DFT results

Rb2IrO2F4 (space group C2/m), N substituting for O, 1 in 8
functional: DFT-r2SCAN
remark: doubtful
calculated highest occupied to lowest unoccupied eigenvalue gap: 0.291 eV

ZrO2 (space group C2/m), neutral Zr vacancy (site 2 of 2), 36-atom cell
functional: DFT-r2SCAN
calculated highest occupied to lowest unoccupied eigenvalue gap: 0.832 eV

In3Ga5P7Sb (space group Pm), Al substituting for In (site 2 of 3), 1 in 6
functional: DFT-r2SCAN
calculated highest occupied to lowest unoccupied eigenvalue gap: 0.118 eV

monoclinic SnSi11 (space group No. 6), neutral vacant Si site (site 7 of 11), 24-atom cell
functional: DFT-HSE06
calculated highest occupied to lowest unoccupied eigenvalue gap: 0.000 eV

Cd2STe (space group I-42d), neutral Cd interstitial, 40-atom cell
functional: DFT (LDA)
calculated highest occupied to lowest unoccupied eigenvalue gap: 0.335 eV

monoclinic Cu2CdSnSSe3 (space group No. 8)
functional: r2SCAN0
calculated highest occupied to lowest unoccupied eigenvalue gap: 1.747 eV

monoclinic Si5C7 (space group No. 6), neutral vacant C site (site 6 of 7), 24-atom cell
functional: DFT-PBEsol
calculated highest occupied to lowest unoccupied eigenvalue gap: 0.000 eV

inverse perovskite Ti3InN
functional: HSE12
calculated highest occupied to lowest unoccupied eigenvalue gap: 0.000 eV

tetragonal Ag2HgGeS4 (space group No. 121), Se-for-S substitution, 1 in 16
functional: rVV10
calculated highest occupied to lowest unoccupied eigenvalue gap: 0.029 eV

SrLa2ZrO6 (space group R3), neutral La vacancy (site 1 of 2), 70-atom cell
functional: RS-DDH
calculated highest occupied to lowest unoccupied eigenvalue gap: 3.202 eV
net spin magnetic moment per cell: 3 μB
largest local magnetic moment (spin contribution): 0.624 μB

monoclinic PtPdTe2Se2 (space group No. 14), Cl-for-Se substitution, 1 in 8
functional: DFT-HSE06
calculated highest occupied to lowest unoccupied eigenvalue gap: 0.000 eV

triclinic NaIBr3 (space group No. 2), S-for-Br substitution (3-fold site), 1 in 18
functional: DFT-HSE06
calculated highest occupied to lowest unoccupied eigenvalue gap: 1.335 eV
net spin magnetic moment per cell: 1 μB
largest local magnetic moment (spin contribution): 0.487 μB

triclinic BaRh2Si9 (space group No. 2), neutral H in an interstitial position, 48-atom cell
functional: optB88-vdW
calculated highest occupied to lowest unoccupied eigenvalue gap: 0.000 eV

triclinic Ge8SnSe7 (space group No. 1), close pair
functional: r2SCAN+rVV10
calculated highest occupied to lowest unoccupied eigenvalue gap: 0.000 eV

tetragonal RuAl3 (space group No. 136), Si-for-Al substitution (9-fold site), 1 in 24
functional: DFT-r2SCAN
remark: doubtful: the moment doesn't fit the electron count, so bands are partly filled on this k-mesh
calculated highest occupied to lowest unoccupied eigenvalue gap: 0.000 eV

Pb7SSe4Te2 (space group Fmm2), In substituting for Pb (site 3 of 7), 1 in 14
functional: DFT-HSE06
calculated highest occupied to lowest unoccupied eigenvalue gap: 0.000 eV